Cd4HgO5 [C2/m] by DFT-r2SCAN -> lattice constant a 11.12 Å, lattice constant b 3.349 Å, lattice constant c 8.217 Å